Calculated properties

Calculations on the (110) surface of CuAl in P4/mmm (4.1 Å film) with revPBE yield a density of states within about 0.2 eV of the Fermi level of 0.406 states/eV per atom.
Calculations on a 2D sheet of vulcanite (copper(II) telluride) (2 ML) with vdW-DF-cx yield a density of states within about 0.2 eV of the Fermi level of 0.336 states/eV per atom.
Calculations on D022 VAl3 in I4/mmm with DFT (PBEsol) yield a density of states within about 0.2 eV of the Fermi level of 0.255 states/eV per atom and a mean Fermi velocity of 1.997 10⁵ m/s.
With DFT (r2SCAN), we obtain for the (10-10) surface of NiAs-type VP in P63/mmc (8.0 Å film) a density of states within about 0.2 eV of the Fermi level of 0.914 states/eV per atom.
Calculations on NaTl-type LiZn in Fd-3m with DFT (PBE) yield a density of states within about 0.2 eV of the Fermi level of 0.301 states/eV per atom and a mean Fermi velocity of 10.26 10⁵ m/s.
Calculations on a (001) film of CrB (about 7 Å thick, with Fe for the outermost Cr) with DFT (LDA) yield a density of states within about 0.2 eV of the Fermi level of 0.727 states/eV per atom, a spin polarisation near the Fermi level of -42.21 % and a largest spin moment on one atom of 1.633 μB.
Calculations on a CuLaGe(11-20) slab in #194 (8.6 Å thick film) with DFT (PBE) (remark: doubtful) yield a density of states within about 0.2 eV of the Fermi level of 0.450 states/eV per atom.
With DFT (PBE), we obtain for a Co2Fe(0001) slab in #164 (18.5 Å thick film) a density of states within about 0.2 eV of the Fermi level of 1.191 states/eV per atom, a spin polarisation near the Fermi level of -69.66 % and a largest spin moment on one atom of 2.488 μB.
With DFT (PBE), we obtain for ordered Si1.5Ge0.5C in #119 a density of states within about 0.2 eV of the Fermi level of 0.201 states/eV per atom.
Calculations on ZrSnSe4 in P2/m with DFT (PBE) yield a density of states within about 0.2 eV of the Fermi level of 0.233 states/eV per atom.
With DFT (PBE), we obtain for a Sn4Pt(001) slab in #68 (9.8 Å thick film) a density of states within about 0.2 eV of the Fermi level of 0.537 states/eV per atom.
Calculations on a thin film exposing the (110) face of gold (Au) (thickness ≈ 9 Å) with DFT (PBE) yield a density of states within about 0.2 eV of the Fermi level of 0.319 states/eV per atom.